lanthanum zirconate (C2/m, no. 12), point defect Cl_{O}, site 2c at 0 0 0.5 | r2SCAN with HSE06 band edges | emission linewidth at 300 K for hole capture by the 0 charge state: 0.65 eV